{"compound": "initially bare Al(111), then modified (added F: 3.6 per nm²)", "system": "recoil ejection of AlF from the surface, kick along the outward normal to the group AlF as a whole, which has 3 Al-Al and 2 Al-F bonds to the surface and whose Al lies 1.57 Å below the highest atom, 0.83 nm² cell at 0 K", "method": "r2SCAN", "average QTAIM charge of the F atoms directly bonded to it before the impulse [e]": -0.94}